DFT results

crystal  symmetry  method  Eg (r2SCAN+SOC) [eV]
RbK₂Bi  P6̄m2  r2SCAN with spin–orbit coupling  0.00